amorphous oxide with a metal composition of In:Ga:Zn = 1:2:1, Ga atom (bonded to 4 O at 1.85 to 1.91 Å), quenched structure 8, no defects
functional: LAK on r2SCAN geometries
remark: such values missed their lab check; a learned potential made the glass
C_Q (e²qQ/h) of ⁷¹Ga: -14.4 MHz

amorphous GeSe with one added Co atom, Fermi level in the centre of the gap
functional: HSE06 on r2SCAN geometries
remark: not checked against measurements; a learned potential made the glass; an electronic state is unsure
minimum-energy charge state q: 0.00 e

a-InZnO (In:Zn = 5:1), O atom (bonded to 4 In at 2.15 to 2.24 Å), quenched structure 4, no defects
functional: LAK on r2SCAN geometries
remark: such values missed their lab check; a learned potential made the glass
electric quadrupole coupling constant C_Q of the O-17 nucleus: 1.25 MHz

CH₃CH₂I adsorbed on Ir(111) precovered with 2.5 Me-amd per nm², 1.61 nm² cell, Me-amd: N,N'-dimethylacetamidinate
functional: RPBE//rev-vdW-DF2
remark: the same calculation in rev-vdW-DF2 missed its lab check on clean surfaces; the clean surface's cell may differ in width
adsorption energy penalty vs. the clean surface (positive = weaker binding): 0.61 eV

the aqueous cleavage of the Si-Si bond of Si(OH)2-Si on an edge of a ten-atom cage cut from silicon and capped with H, as on a (100) face (a cluster model of silicon) by water (helped by H3PO4), 3 further explicit waters, etchant at 1 mol/L, associative path
functional: ωB97M-V/SMD//B3LYP-D4
remark: this method missed its lab check; the change with temperature is unreliable
Gibbs free energy of activation ΔG‡ at 80 °C for the greatest climb from the reactants or any previously reached minimum: 98.9 kJ/mol
log10 of the pseudo-first-order Eyring rate constant per bond in s⁻¹ at 80 °C and 1 mol/L etchant: -1.8
Gibbs free energy of activation ΔG‡ at 160 °C for the greatest climb from the reactants or any previously reached minimum: 117.7 kJ/mol
log10 of the pseudo-first-order Eyring rate constant per bond in s⁻¹ at 160 °C and 1 mol/L etchant: -1.2

VSi2 (space group P6222), P trapped at a vacancy of V, P next to 8 Si and 4 V, one Si atom moved from its own site to a site of V
functional: DFT-r2SCAN
remark: not checked against measurements
vacancy trapping energy of interstitial phosphorus neglecting zero-point energy (positive when trapping is favorable): 2.91 eV
interstitial P–vacancy binding energy including zero-point energy (positive = attractive): 2.93 eV

Ta-site In in amorphous TaB₂, site average
functional: DFT-r2SCAN
remark: not checked against measurements; a learned potential made the glass; sites were chosen for an easy hop of the host's atom
binding energy to a neighboring Ta vacancy (positive = attractive): 0.51 eV

clean (111) surface of copper, Si atom (in H3OSi; bonded to 2 H and O, and to 3 Cu of the surface) of reacted SiH3(OH) (split into H3OSi (on Cu) and H (on Cu)), surface concentration Γ = 1.14 nm⁻²
functional: r2SCAN on r2SCAN+rVV10 geometries
remark: other products may be lower
Bader effective charge of silicon in the ground state: 2.01 e
Bader atomic charge q(Si) in the core-hole final state, hole charge counted: 1.28 e
adsorbate's uptake of Bader electrons in response to core ionisation (overstates the charge transfer): 0.98

BaTiO₃ (perovskite, 8 f.u. cell, 3 La in place of Ba, 3 Al in place of Ti), one quasi-random structure, cell and atomic positions fully optimized
functional: HSE06 on r2SCAN+rVV10 geometries
remark: not checked against measurements
E − 0.625 E(perovskite BaTiO₃) − 0.375 E(perovskite LaAlO₃): 158.4 meV per formula unit

amorphous In2O3, O atom (bonded to 4 In; 3.30 Å from the defect) at an O vacancy with one H 3.8 Å away (charge -1; as H on metal; the missing O was bonded to 3 In; the metals nearest to the vacant site are In at 1.8 Å, In at 1.9 Å, In at 2.2 Å, In at 3.5 Å and In at 3.5 Å)
functional: DFT-r2SCAN
remark: such values missed their lab check; a learned potential made the glass; it may ionize in a larger cell; metals trap two of the electrons, and in HSE06 such forms are almost never as stable as charge +1
electric quadrupole coupling constant C_Q of the O-17 nucleus: 2.50 MHz
electric field gradient asymmetry parameter: 0.66

Sr-doped monoclinic HfO₂ (P21/c) with Sr on 6.25% of cation sites and charge-compensating vacancies on 3.12% of O sites, epitaxially strained to the (001) plane of the polar phase at -2% biaxial strain, in its own lowest-energy orientation, single Hf₃₀Sr₂O₆₂ SQS
functional: HSE06 on r2SCAN+rVV10 geometries
remark: not checked against measurements
shift of the highest occupied level from its position in the polar Pca2_1 film, using anion alignment: 0.03 eV
E_CBM − E_CBM(polar Pca21 film), aligned at the anions: -0.04 eV

ZrSiO₄ (space group I4₁/amd, #141), Ga_Si
functional: DD-RSH-CAM
remark: the carriers may be the host's own; a charge may not be stable; a further charge may be stable; this method missed its lab check
highest stable charge state: 1 e

Zr diffusion in bulk Mo
functional: DFT-PBEsol
remark: the same calculation in r2SCAN missed its lab check
energy penalty for substitutional occupancy by Zr relative to its most stable state there: 0.00 eV
relative energy of the substitutional Zr–vacancy pair on Mo sites, referenced to the most stable Zr state there: 2.82 eV

exchange reaction CrO₂Cl₂(g) + SiH₂I₂(g) → CrO₂ClI(g) + SiH₂ClI(g)
functional: ωB97M-V//ωB97X-D3(BJ)
Eckart tunneling correction factor for the highest transition state at 100 °C: 1
Eckart tunneling correction factor for the highest transition state at 200 °C: 1
Eckart tunneling correction factor for the highest transition state at 300 °C: 1
Eckart tunneling correction factor for the highest transition state at 400 °C: 1

polar orthorhombic HfO₂ (space group Pca2₁, #29), C_O, at the O site with 4 Hf neighbors (average distance 2.18 Å), spin moment 0 μB in the +6 charge state and 1 μB in the +5 charge state, with the +5 charge state in a metastable structure
functional: DFT-HSE06
remark: it has rearranged away from the named sites; one charge is never the lowest (negative U); an unsure charge correction; a lower structure may be missing; such values missed their lab check
Franck–Condon shift dFC in charge state +6, from the geometry of charge state +5: 1.23 eV
Huang–Rhys factor in charge state +6, starting from the geometry of charge state +5: 35
energy of the effective phonon mode at charge +6, 1D configuration coordinate for the +6/+5 transition: 30 meV
Franck–Condon shift dFC in charge state +5, from the geometry of charge state +6: 1.06 eV
Huang–Rhys factor in charge state +5, starting from the geometry of charge state +6: 30
energy of the effective phonon mode at charge +5, 1D configuration coordinate for the +6/+5 transition: 29 meV

the gas-phase reaction Ti(NEtMe)(OMe)3 → Ti(OMe)3 + NEtMe
functional: a collision-limit estimate on ωB97M-V//PBE0-D3(BJ)
remark: not checked against measurements; unsure, as CCSD(T) disagrees
log10 of an upper bound on the high-pressure rate constant in s⁻¹ at 200 °C: -9.9
log10 of an upper bound on the high-pressure rate constant in s⁻¹ at 300 °C: -4.7
log10 of an upper bound on the high-pressure rate constant in s⁻¹ at 400 °C: -0.9

MFM capacitor at V = 0 (film: Pca21 Hf₀.₅Zr₀.₅O₂ (001), both electrodes: TaN (111) with Ta termination), 8 cation planes thick, ordered alloy, rock-salt TaN strained to fit the film, abrupt single-domain model, polarization counted from cubic fluorite, with 1 O added for each outermost cation at its top interface, polarized toward the top interface
functional: r2SCAN+rVV10
remark: not checked against measurements; an electrode reconstructed
out-of-plane polarisation at the film centre normalised to the bulk value: 92 %

gaseous MgPhCl, name: chloro(phenyl)magnesium
functional: G0W0@ωB97X-D3(BJ)//ωB97X-D3(BJ)
remark: not checked against measurements
electron binding energy of occupied level 2, numbered downward from the highest with degenerate levels taken together: 9.8 eV
electron binding energy of occupied level 3, numbered downward from the highest with degenerate levels taken together: 11.4 eV
electron binding energy of occupied level 4, numbered downward from the highest with degenerate levels taken together: 12.1 eV
electron binding energy of occupied level 5, numbered downward from the highest with degenerate levels taken together: 12.4 eV
electron binding energy of occupied level 6, numbered downward from the highest with degenerate levels taken together: 12.5 eV
electron binding energy of occupied level 7, numbered downward from the highest with degenerate levels taken together: 13.5 eV

hydroxylated α-cristobalite SiO₂(101) (single silanols, 4.9 OH/nm²), band of the O-H stretch of OH bonded to Si (one mode per cell) at the reacting site after the step O-HfI3* + H2O → O-HfI2(OH)* + HI (earlier: HfI4 binds at O-H and loses I as HI), 1.6 nm² supercell
functional: rev-vdW-DF2
remark: the product may have lower forms
mean internuclear distance r of the bonds taking part in the stretch: 0.973 Å

exchange reaction Ta(CH₃)Cl₄(g) + Al(CH₃)₃(g) → Ta(CH₃)₂Cl₃(g) + Al(CH₃)₂Cl(g)
functional: ωB97M-V//ωB97X-D3(BJ)
remark: not checked against measurements
enthalpy change of the reaction at 298 K: -36.3 kJ/mol
Gibbs free energy of the products relative to the reactants at 100 °C and 1 bar: -38.0 kJ/mol
Gibbs free energy of the products relative to the reactants at 200 °C and 1 bar: -38.9 kJ/mol
Gibbs free energy of the products relative to the reactants at 300 °C and 1 bar: -39.8 kJ/mol
Gibbs free energy of the products relative to the reactants at 400 °C and 1 bar: -40.8 kJ/mol

amorphous GeSe, reaction Ge-Se + HCl → Ge-Cl + H-Se of one molecule with one Ge-Se bond, at one 2.43 Å bond picked as typical, with the attacked Ge bonded to 2 Se and 1 Ge, and the leaving Se to 2 Ge at an angle of 104° to the bond
functional: r2SCAN+rVV10
remark: a learned potential made the glass; the attacked bond doesn't fully break
calculated zone-centre energy gap of the cell at the reaction's saddle point: 0.95 eV
calculated cell bandgap at the Γ point after the reaction: 0.97 eV

cubic Sc2O3 (space group Ia-3), Mg on Sc's site, on the Sc site with 6 O neighbours at a mean 2.12 Å, net spin 2 μB at charge +1 and 1 μB at charge 0
functional: DFT-HSE06
remark: the same atoms are lower as another defect; the carrier changes its orbital on the way; from an extrapolated curve; such barriers missed their lab check, and real ones can be far lower
classical hole-capture energy barrier from the crossing of the configuration-coordinate curves, initial charge 0: 0.07 eV
activation barrier for capture of a hole at charge 0, Marcus model: 0.09 eV

(110) face of zinc-blende ZnS covered with one H₂S per outermost zinc atom, with one in three molecules dissociated into SH and H, band of the rock of SH2 bonded to Zn (mixed with the wag of SH2 bonded to Zn; 2 modes per cell) at the reacting site after the step S-H* + SiMe3(NMe2) → S-SiMe3* + HNMe2, 1.2 nm² supercell
functional: DFT-PBEsol
remark: not checked against measurements; the product may have lower forms
absolute IR intensity A per cell (E-field perpendicular to the surface): 0.5 km/mol

TS2, oxidation of Ge-Si by H₂SO₅ in water, cluster GeH₂(OH)-SiH₃ (model of SiGe), 3 further explicit waters, etchant at 1 mol/L, its parts already together, multistep oxidation; at this point: Ge-O forms, Ge-Si breaks, O-O breaks and H transfer
functional: B3LYP-D4/C-PCM
length of the Ge–Si bond to the leaving group: 2.522 Å
magnitude of the imaginary wavenumber: 243 cm⁻¹
length of the forming Ge–O bond: 2.575 Å
∠(incoming group···central atom–leaving group): 42 °